bare β-Ga2O3(010), reaction Ga* + 3 HCl(g) + N2H4(g) → Ga vacancy holding 3 H + GaCl3(N2H4)(g) at a top Ga atom (originally bonded to 3 O), 1.37 nm² cell
functional: RPBE//r2SCAN+rVV10
remark: not checked against measurements; the surface is metastable, as it has a lower form
energy of the overall reaction per atom removed: -4.99 eV

A-La2O3, F_O-Ge_La associate, charge +1, spin 1/2, on the O site with 6 La at a mean 2.73 Å, about Cs symmetry, nucleus: O with 1 Ge at 1.93 Å and 3 La at 2.50 to 2.58 Å, 1.93 Å from the atom with the most spin, mean of 2 alike
functional: r2SCAN on HSE06 geometries
remark: this charge is never the stable one
eQV_zz/h at the ¹⁷O nucleus: -4.55 MHz
Voronoi spin population of the atom: 0.140 electrons

H-terminated Si(100)-(2×1) (one H per dimer atom), etch step (*Si)2(*SiH)SiBr + Br2(g) → (*Si)2SiBr2 + *SiHBr (Br2 breaking the Si-Si dimer bond), computational cell spanning 1.18 nm² in the surface plane
functional: RPBE//r2SCAN+rVV10
remark: not checked against measurements; the molecule's second half may instead land elsewhere or escape
ΔE_rxn from isolated reactants to product: -1.16 eV

clean Ru(0001), band of the C-C stretch of CH bonded to two C and Ru (mixed with the bend of CH bonded to two C and two Ru; the 2nd highest in wavenumber of 4 such; one mode per cell) at the reacting site after the step RuCp2 → C10H9Ru* + H* (RuCp2 dissociates at a C-H bond of a ring), cell covering 1.0 square nanometres
functional: DFT-PBEsol
remark: not checked against measurements; the product may have lower forms
surface-normal component of the infrared intensity per cell: 1.9 km/mol

amorphous InGaZnO_x (In/Ga/Zn molar ratio 1/4/1), O atom (bonded to 3 Ga; to 1 In and 2 Ga without the defect; 2.35 Å from the defect) at interstitial H (charge -1; as H on metal; nearest metals In at 1.9 Å, Ga at 1.9 Å, Zn at 2.6 Å, Ga at 2.8 Å and Zn at 3.1 Å)
functional: DFT-r2SCAN
remark: such values missed their lab check; a learned potential made the glass; usually not the lowest form at this charge; includes a lasting rearrangement of the glass
oxygen-17 quadrupolar coupling C_Q: 3.78 MHz
EFG tensor asymmetry: 0.46

erbium-doped ZrO2 in the polar Pca2_1 phase, Er on 6.25% of cation sites with compensating V_O on 1.56% of O sites, (001) film under +2% biaxial strain, one quasirandom Zr30Er2O63 supercell, lowest of the unconstrained polarization-reversal paths found, 32 f.u. reversed
functional: r2SCAN+rVV10
remark: not checked against measurements; the path passes a structure below both polar states; its saddle is one of uniform reversal
ΔEsw (switching barrier): 11.5 meV per formula unit

deprotonation of [Ca(C3H2O4)(H2O)7] in water to give [Ca(C3H2O4)(OH)(H2O)5]⁻, H2O and H⁺, ligand, in any protonation state: malonate
functional: r2SCAN-D4/SMD//B3LYP-D4 with no outer waters and a literature proton hydration energy
remark: the same calculation in ωB97M-V/SMD missed its lab check; the method's mean absolute error on like measurements is 4.0 log units
−log Ka at 25 °C: 16.5

amorphous InGaZnO4 with 6.9 OH per nm², band of the O-H stretch of OH bonded to two Zn (one mode per cell) at the reacting site before the step O-H* + HfCl4 → O-HfCl3* + HCl, 1.2 nm² cell
functional: DFT-PBEsol
remark: not checked against measurements; one small patch, and a learned potential made the glass
surface-normal component of the infrared intensity per cell: 15 km/mol

Ir(1,1,1,5,5,5-hexafluoro-2,4-pentanedionate)(CO)2 on Ir(100), hfac: hexafluoroacetylacetonate
functional: detailed balance with unit sticking on r2SCAN+rVV10//rev-vdW-DF2
remark: the same calculation in rev-vdW-DF2 missed its lab check on binding energies
log10 of the rate constant for desorption in s⁻¹ at 200 °C: -26.4
log10 of the rate constant for desorption in s⁻¹ at 300 °C: -18.6
log10 of the rate constant for desorption in s⁻¹ at 400 °C: -13.1

wurtzite GaN (space group P63mc), Os_Ga defect, in the q = +1 charge state
functional: DFT-r2SCAN
N Bader charge (mean of 4 atoms, 2.0 Å from defect centre): -1.42 e
atoms-in-molecules (AIM) charge of one nitrogen atom 3.1 Å from the defect's center: -1.61 e
Ga Bader charge (mean of 3 atoms, 3.1 Å from defect centre): 1.61 e
Ga Bader charge (mean of 6 atoms, 3.2 Å from defect centre): 1.61 e
atoms-in-molecules (AIM) charge of one gallium atom 3.3 Å from the defect's center: 1.61 e

ZrC (space group Fm-3m), in tension along [110], other stresses relaxed
functional: DFT-r2SCAN
Young's modulus E in the linear elastic regime: 405 GPa

Re at the Σ5 (210)[001] symmetric tilt grain boundary in bcc W, substituting on the most open W site, one solute atom per 0.90 nm²
functional: DFT-r2SCAN
remark: this method missed its lab check
ΔE_seg (bulk W substitutional reference, negative = exothermic segregation): 0.00 eV

initially bare tetragonal SrTiO3(001), SrO-ended, after adsorbing 9.9 HF per nm², removal of one surface atom as SrF2(g), 1.21 nm² cell
functional: HSE06//r2SCAN+rVV10
remark: not checked against measurements; a rebuilt layer, which a real surface needn't reach; an upper bound
lowest-energy removal cost among the sites examined, any ligands taken off the surface: 3.75 eV

aqueous cleavage of the Si-H bond of SiH-H on an edge of a ten-atom cage cut from silicon and capped with H, as on a (100) face (a cluster model of silicon) by water (helped by H3PO4), 3 extra explicit H2O, [etchant] = 1 M, direct route, no adduct
functional: PBE0-D3(BJ)/SMD//B3LYP-D4
remark: this method missed its lab check
ΔG‡ at 25 °C (maximum rise in G from the reactants or any prior minimum): 131.6 kJ mol⁻¹
log10 of the pseudo-first-order Eyring rate constant per bond in s⁻¹ at 25 °C and 1 mol/L etchant: -10.3

intermediate 2 for Br2 oxidation of the Ga-Sb bond of Ga(OH)2(H2O)-SbH2 (GaSb cluster model) in aqueous solution, 3 further explicit waters, etchant at 1 mol/L, multistep oxidation; at this point: with the bond whole and no new group other than water on the metal after the oxidant has split
functional: ωB97M-V/SMD//B3LYP-D4
WBI(Ga–Sb_leaving): 0.62
intrinsic atomic orbital partial charge on the central gallium atom: 1.20 e
q_IAO(leaving Sb): 0.79 e

NHNH* dissociation to 2 NH* on Rh(100)
functional: rev-vdW-DF2
nitrogen–nitrogen distance in the transition structure (bond being broken): 2.06 angstrom
magnitude of the imaginary vibrational wavenumber at the saddle point, slab kept rigid: 426 1/cm
net Bader charge on the adsorbate in the activated complex: -0.75 e
ZPE difference between transition state and initial state: -0.12 eV